First-principles data

[DFT (PBEsol)] CoNiGeSi [Pmn21]: crystal density = 7.414 g/cc, mean nearest-neighbour distance = 2.284 angstrom, unit-cell edge length a = 3.206 angstrom, lattice constant b = 5.269 angstrom, c = 5.790 angstrom, avg. NN distance at the Co site (10 neighbors) = 2.501 angstrom